Calculated properties

Task: estimate the transition-state theory on r2SCAN+rVV10 result for tricarbonyl(trimethylenemethane)ruthenium adsorbed on a full inhibitor layer of 2,2,6,6-tetramethyl-3,5-heptanedione (enol) (bound by Hthd → C11H19O2* + ½ H2; 1.7 per nm²), less one molecule per cell, on clean TiN (100) facet (slab cell with a surface area of 1.78 nm²) (remark: not checked against measurements; its electronic state is in doubt; with estimated vibrations).
Answer: Arrhenius activation energy for molecular desorption (250 °C) 1.51 eV, log10 of the pre-exponential factor for molecular desorption in s⁻¹ at 250 °C 19.7, log10 of the molecular desorption rate constant in s⁻¹ at 150 °C 1.6, log10 of the molecular desorption rate constant in s⁻¹ at 250 °C 5.1 and log10 of the molecular desorption rate constant in s⁻¹ at 350 °C 7.4

Task: estimate the rev-vdW-DF2//r2SCAN+rVV10 result for the reaction O-H* + Ru(EtCp)2 → O-Ru(EtCp)* + EtCpH (Ru(EtCp)2 = bis(ethylcyclopentadienyl)ruthenium) at a full inhibitor layer of pyridine (bound by pyridine → C5H4N* + H*; 2.0 per nm²), less one molecule per cell, on amorphous MoO$_{3}$ with 4.1 × 10¹⁴ OH/cm² (model of Mo native oxide) (slab cell with a surface area of 1.46 nm²) (remark: not checked against measurements; a structure isn't fully relaxed; from a constrained structure, not a true saddle; one patch of a glass that a learned potential made).
Answer: TS energy relative to separated reactants 0.24 eV, energy barrier with respect to the adsorbed state 1.08 eV and inhibitor-induced shift in transition-state energy (inhibited minus uninhibited surface, each at its best site) 0.23 eV

Q: What does transition-state theory on HSE06-D3(BJ)//r2SCAN+rVV10 give for the reaction [C8H18O3P]* + Ru(tmm)(CO)3 → [C8H18O3P]Ru(tmm)(CO)2* + CO (Ru(tmm)(CO)3 = tricarbonyl(trimethylenemethane)ruthenium) at a full inhibitor layer of octylphosphonic acid (bound by OctPO3H2 + NH2* → PC8H18O3* + NH3; 4.3 per nm²), less one molecule per cell, on a-Si$_{3}$N$_{4}$ slab terminated by NH$_{2}$ (4.3 nm⁻²) and NH (4.3 nm⁻²) (1.16 nm² surface unit cell, gas-phase pressure of 10 Pa) (remark: not checked against measurements; a lower path may exist; a structure isn't fully relaxed; energies may be too low, as the slab itself rearranged; from a constrained structure, not a true saddle; its edge-sharing tetrahedra may be unusually reactive; one patch of a glass that a learned potential made; the final products' energy is unknown; the reference layer relaxed to a lower form; the slab has a lower form; with estimated vibrations)?
A: The log10 of the net rate per site in s⁻¹ at 150 °C, ignoring competing reactions is -56.4, the log10 of the net rate per site in s⁻¹ at 250 °C, ignoring competing reactions is -45.6 and the log10 of the net rate per site in s⁻¹ at 350 °C, ignoring competing reactions is -38.3.

Task: estimate the transition-state theory on ωB97M-V//r2SCAN+rVV10 result for bis(ethylcyclopentadienyl)ruthenium adsorbed on a full inhibitor layer of aniline (bound by aniline → aniline*; 0.9 per nm²) on F-terminated amorphous Al$_{2}$O$_{3}$ (7.2 F nm⁻²) (1.11 nm² surface unit cell, gas-phase pressure of 10 Pa) (remark: not checked against measurements; one patch of a glass that a learned potential made; the slab has a lower form; with estimated vibrations).
Answer: log10(θ) at adsorption-desorption equilibrium for the intact molecule, 250 °C, reactions ignored -5.7

Q: What does r2SCAN+rVV10 give for tetrakis(dimethylamido)zirconium adsorbed on a full inhibitor layer of aniline (bound by aniline → C6H6N* + ½ H2; 2.7 per nm²) on bare W(110) (1.48 nm² cell)?
A: The shortest intermolecular H···H contact (molecule to inhibitor) is 2.22 Å, the height of the precursor Zr atom above the topmost heavy atom of the undisturbed layer is 1.4 Å and the net QTAIM (Bader) charge of the adsorbed species is 0.00 e.

Q: What does optB88-vdW//r2SCAN+rVV10 give for H2 adsorbed on methylated amorphous SiO2 (a model of SiOCH), with 2.8 Si-CH3 and 1.4 OH per nm², carrying the product of O-H* + Mo(PhEt)2 → O-Mo(PhEt)(PhEt·H)* (slab cell with a surface area of 1.45 nm²) (remark: not checked against measurements; one patch of a glass that a learned potential made; the precursor's own reaction is doubtful; the slab may have a lower form)?
A: The E$_{ads}$ of the molecule (negative = bound) is -0.10 eV.

Q: What does transition-state theory on rev-vdW-DF2//r2SCAN+rVV10 give for MoCl5 adsorbed on hydroxylated wz-ZnO(0001) slab with a bridging OH surface density of 5.6 nm⁻² (slab cell with a surface area of 1.08 nm²) (remark: not checked against measurements; includes a rearrangement of the surface; the polar slab has an unscreened field)?
A: The Arrhenius activation energy for molecular desorption (250 °C) is 4.21 eV, the log10 of the molecular desorption rate constant in s⁻¹ at 150 °C is -32.2, the log10 of the molecular desorption rate constant in s⁻¹ at 250 °C is -22.6, the log10 of the molecular desorption rate constant in s⁻¹ at 350 °C is -16.1 and the log10 of the molecular desorption rate constant in s⁻¹ at 450 °C is -11.4.

Q: What does transition-state theory on rev-vdW-DF2//r2SCAN+rVV10 give for the reaction [C6H6O3P]* + HfCl4 → Cl* + [C6H6O3P]HfCl3* at a full inhibitor layer of phenylphosphonic acid (bound by PhPO3H2 + OH* → PC6H5O3* + H* + H2O; 3.3 per nm²) on amorphous HfO2 with 6.7 OH per nm² (1.19 nm² cell, gas at 10 Pa) (remark: not checked against measurements; from a constrained structure, not a true saddle; one patch of a glass that a learned potential made; the top may be a constrained point on the way into the layer; the top of the way in, as none of the reaction's own was located; with estimated vibrations)?
A: The activation energy for reaction out of the adsorbed state from the Arrhenius equation at 250 °C is 0.58 eV, the log k (base 10, k in s⁻¹) for the surface reaction from the adsorbed state at 250 °C is 7.8 and the lg(r$_{f}$ / s⁻¹) per site, reverse reaction excluded, T = 250 °C is 1.3.

Q: What does transition-state theory on optB88-vdW//r2SCAN+rVV10 give for tricarbonyl(2,3-dimethylbutadiene)ruthenium adsorbed on dimerized Si(100)-(2×1) slab bearing one NH$_{2}$ per dimer along one side of the row and one H per dimer along the other (slab cell with a surface area of 1.18 nm²) (remark: not checked against measurements)?
A: The Arrhenius activation energy for molecular desorption (250 °C) is 0.67 eV, the log10 of the molecular desorption rate constant in s⁻¹ at 150 °C is 9.9, the log10 of the molecular desorption rate constant in s⁻¹ at 250 °C is 11.4, the log10 of the molecular desorption rate constant in s⁻¹ at 350 °C is 12.4 and the log10 of the molecular desorption rate constant in s⁻¹ at 450 °C is 13.1.

Task: estimate the r2SCAN+rVV10 result for the reaction [C3H7O]* + HfCp(NMe2)3 → NMe2* + [C3H7O]Hf(C5H5)(NMe2)2 (HfCp(NMe2)3 = (cyclopentadienyl)tris(dimethylamido)hafnium) at a full inhibitor layer of isopropanol (bound by iPrOH → C3H7O* + ½ H2; 3.4 per nm²) on pristine Cu(111) (slab cell with a surface area of 1.48 nm²) (remark: not checked against measurements; an unconfirmed saddle).
Answer: TS energy relative to separated reactants 1.18 eV and energy barrier with respect to the adsorbed state 1.85 eV

Q: What does RPBE//r2SCAN+rVV10 give for the reaction HfCp(NMe2)3 → Hf(C5H5)(NMe2)2* + NMe2* (HfCp(NMe2)3 = (cyclopentadienyl)tris(dimethylamido)hafnium) on bare cubic TaN(100), distorted (1.54 nm² cell) (remark: r2SCAN+rVV10 missed its lab check on barriers; a structure isn't fully relaxed; its electronic state is in doubt; the ideal slab's distortion is peculiar to this cell)?
A: The TS energy relative to separated reactants is 0.77 eV.

Q: What does transition-state theory on r2SCAN+rVV10 give for the reaction C4H7O* → C3H7* + CO* at a full inhibitor layer of butanal (bound by butanal → C4H7O* + ½ H2; 6.1 per nm²) on pristine Co(0001) (slab cell with a surface area of 1.47 nm²) (remark: this method missed its lab check on layers' densities and losses; with estimated vibrations)?
A: The Arrhenius activation energy E$_{a}$,f of the forward step, T = 250 °C is 1.17 eV, the log10 of the forward pre-exponential factor (in s⁻¹) at 250 °C is 13.5, the log10[k₊ (s⁻¹)] for the forward reaction at 250 °C is 2.2 and the lg(r$_{f}$ / s⁻¹) per site, reverse reaction excluded, T = 250 °C is 2.2.

Task: estimate the optB88-vdW//r2SCAN+rVV10 result for tetrakis(ethylmethylamido)hafnium adsorbed on disordered RuO2 layer on Ru(0001), with 3.8 OH per nm² (a model of ruthenium's native oxide) (1.57 nm² cell) (remark: not checked against measurements; a lower, reacted state exists; includes a change of the surface's moments; includes a rearrangement of the surface; its electronic state is in doubt; one patch of a glass that a learned potential made).
Answer: E$_{ads}$ of the molecule (negative = bound) -2.51 eV

Task: estimate the rev-vdW-DF2//r2SCAN+rVV10 result for the reaction Ir(acac)3 → C15H20IrO6* + H* (by C-H scission; Ir(acac)3 = tris(acetylacetonato)iridium) on pristine Ru(0001) (slab cell with a surface area of 1.57 nm²) (remark: r2SCAN+rVV10 missed its lab check on barriers).
Answer: TS energy relative to separated reactants -2.45 eV

Q: What does optB88-vdW//r2SCAN+rVV10 give for Mo(C6H6)2 adsorbed on amorphous TiO$_{2}$ film surface with an areal OH density of 4.1/nm² (slab cell with a surface area of 1.46 nm²) (remark: not checked against measurements; a structure isn't fully relaxed; an electron probably moves on adsorption; one patch of a glass that a learned potential made; the adsorbed molecule is an ion)?
A: The E$_{ads}$ of the molecule (negative = bound) is -1.54 eV.

Task: estimate the transition-state theory on r2SCAN+rVV10 (no better than guessing on published processes) result for the initial uptake of SiH3Cl with no inhibitor on clean Si(100)-p(2×2) with buckled dimers vs. amorphous HfO$_{2}$ with 6.7 OH/nm² (precursor partial pressure 10 Pa) (remark: this method missed its lab check on sticking probabilities; first steps on ideal surfaces, not a film's selectivity; one patch of a glass that a learned potential made; the limits are for a further step that takes 1 s or no time; this approach missed its lab check on selectivity; uptake on HfO2 may be too low).
Answer: decadic logarithm of the rate of uptake on adsorbate-free Si normalised to that on HfO$_{2}$ (lower bound, 400 °C) -0.4, decadic logarithm of the rate of uptake on adsorbate-free Si normalised to that on HfO$_{2}$ (lower bound, 500 °C) -0.4, decadic logarithm of the rate of uptake on adsorbate-free Si normalised to that on HfO$_{2}$ (lower bound, 600 °C) -0.8, upper limit of the log10 uptake rate ratio, bare Si vs. HfO$_{2}$, at 400 °C 4.1, upper limit of the log10 uptake rate ratio, bare Si vs. HfO$_{2}$, at 500 °C 4.2 and upper limit of the log10 uptake rate ratio, bare Si vs. HfO$_{2}$, at 600 °C 3.3